First-principles data

Formula	Space group	Case	Method	Remark	Result
ScWN$_{3}$	Pmc2$_{1}$, orthorhombic	-	DFT (PBEsol)	-	electron band mass 0.52 m_e
Cu$_{2}$NiSiO$_{4}$	P2/m, monoclinic	+1.6% uniaxial strain along [001]	AM05+U	-	largest single-site spin moment (m$_{max}$) 1.741 μ_B; ΔE vs. the undeformed cell 1.742 meV per atom; stress along the uniaxial loading direction (positive for tension) 3.846 GPa
Mo$_{2}$VSi$_{3}$	Amm2, orthorhombic	-	HSE06 hybrid DFT	-	density of states within about 0.2 eV of the Fermi energy 0.360 states/eV per atom
FeAuNi	I4mm, tetragonal	-	HSE06 hybrid DFT	without LO-TO splitting	maximum zone-center phonon frequency (no LO-TO splitting) 234 cm⁻¹